First-principles data

crystal & symmetry & theory & result \\
\hline
orthorhombic Zr3Ti2Rh3 & Immm & r2SCAN & 4d orbital population per Zr atom (occupied states) 3.0; mean energy of the filled zirconium 4d states measured from the Fermi level -2.80 eV; 3d orbital population per Ti atom (occupied states) 2.9; mean energy of the filled titanium 3d states measured from the Fermi level -1.46 eV; 4d orbital population per Rh atom (occupied states) 8.3; mean energy of the filled rhodium 4d states measured from the Fermi level -3.37 eV \\
Tl3Y2ScS6 & C2/m & r2SCAN+rVV10 & mean Tl Bader volume 28.7 Å3; mean Y Bader volume 14.4 Å3; mean Sc Bader volume 10.4 Å3; mean S Bader volume 28.7 Å3 \\